| formula | symmetry | case | functional | remark | ⁹¹Zr quadrupole coupling constant C_Q [MHz] | site spin magnetisation (Voronoi-cell integration) [electrons] |
|---|---|---|---|---|---|---|
| monoclinic ZrO₂ | P2₁/c | nitrogen–fluorine complex (N_O–Fᵢ), charge -1, spin 1/2, on the O site with 3 Zr at a mean 2.09 Å, about C1 symmetry, nucleus: Zr with 6 O at 2.05 to 2.32 Å and 1 N at 2.18 Å, 2.18 Å from the atom with the most spin | PBEsol on HSE06 geometries | this charge is never the stable one | -32.9 | -0.006 |